DFT results

LDA run on LaYTa2O8 in P2 finished: mean electron effective mass = 1.68 m_e
PBEsol run on AlInB2N4 in Cm, no. 8 finished: mean electron effective mass = 0.29 m_e
PBE+D3(BJ) run on HfZrN2Cl2 in C2/m, sheet, 1 layer finished: mean electron effective mass = 0.61 m_e
r2SCAN run on Mg4Zn2S3Te3 in Cm, no. 8 finished: mean electron effective mass = 0.25 m_e
PBEsol run on ordered Sc0.8In0.2N in Immm, no. 71 finished: mean electron effective mass = 0.29 m_e
PBEsol run on Ga2Al2SiO8 in C2/m, no. 12 finished: mean electron effective mass = 0.34 m_e
PBE+D3(BJ) run on WMo2S2Se4 in Cm, no. 8, two-dimensional (2D) nanosheet, 1L (remark: doubtful) finished: mean electron effective mass = 0.58 m_e
LDA run on Sn3S2Se4 in Cm, no. 8, two-dimensional (2D) nanosheet, 1L (remark: doubtful) finished: mean electron effective mass = 0.30 m_e
LDA run on orthorhombic GeSe finished: mean electron effective mass = 0.20 m_e
LDA run on GeBiSbTe4 in R3m, no. 160 (remark: doubtful: the gap is so narrow that the bands may be inverted) finished: mean electron effective mass = 0.05 m_e
LDA+SOC run on ordered MoSe0.5Te1.5 in Pmm2, no. 25 finished: mean electron effective mass = 0.58 m_e
r2SCAN run on SnGeSSe in R3m, no. 160 (remark: doubtful) finished: mean electron effective mass = 0.27 m_e
r2SCAN run on Sn3GeS6Se2 in P1 finished: mean electron effective mass = 0.37 m_e
r2SCAN run on InGa2AlO6 in Cm, no. 8 finished: mean electron effective mass = 0.28 m_e
PBE run on Zn4CdS3Se2 in Cm, no. 8 finished: mean electron effective mass = 0.12 m_e
PBE+D3(BJ) run on In3Se2S in Cm finished: mean electron effective mass = 0.09 m_e